Compound & Functional & Remark & Result \\
\hline
amorphous SnO$_2$-ZnO (45 mol% ZnO, balance SnO$_2$) & r2SCAN+rVV10 & a learned potential made the glass; this method failed its lab check; its conductivities tend to be low & Allen-Feldman thermal conductivity (100 K) 0.454 W/(m K); Allen-Feldman thermal conductivity (150 K) 0.601 W/(m K); Allen-Feldman thermal conductivity (200 K) 0.702 W/(m K); Allen-Feldman thermal conductivity (250 K) 0.772 W/(m K); Allen-Feldman thermal conductivity (400 K) 0.880 W/(m K); Allen-Feldman thermal conductivity (500 K) 0.913 W/(m K) \\
amorphous Hf55Zr45 oxide & r2SCAN+rVV10 & a learned potential made the glass & harmonic heat capacity (100 K) 0.134 J/(g K); harmonic heat capacity (150 K) 0.204 J/(g K); harmonic heat capacity (200 K) 0.260 J/(g K); harmonic heat capacity (250 K) 0.301 J/(g K); harmonic heat capacity (300 K) 0.331 J/(g K); harmonic heat capacity (400 K) 0.369 J/(g K) \\
amorphous Ge$_{46}$Se$_{31}$Ga$_{12}$Sb$_{11}$ & r2SCAN+rVV10 & a learned potential made the glass; this method failed its lab check; its conductivities tend to be low & Allen-Feldman thermal conductivity at 300 K 0.231 W/(m K); thermal diffusivity at 300 K 0.152 mm²/s \\
amorphous Si55Y37Mg8 oxide & r²SCAN & a learned potential made the glass & formation energy -3.252 eV/atom \\